DFT results

HSE06 predicts that interstitial O atom in the vicinity of the a-ZrO2/a-SiO2 interface (0.4 Å past interface 1 into the amorphous ZrO2, for q = +2 bound to 1 O + 1 Zr, for q = -2 bound to 1 Si + 1 Zr) (remark: one site in one model; the glass itself may hold the carrier; includes a wider rearrangement of the stack; not converged with the cell's size; this method missed its lab check) has an ε(+2/+1) − E_VBM, a-ZrO2 of 0.54 eV, an E_C − E_t (+2/+1, a-ZrO2) of 4.52 eV, an ε(+2/+1) − E_VBM, a-SiO2 of 1.31 eV and an E_C − E_t (+2/+1, a-SiO2) of 6.16 eV.